DFT results

[r²SCAN] fcc Ir(221) slab with a clean, flat surface, primitive surface unit cell (remark: not checked against measurements): share of reflected electrons that change band = 0.41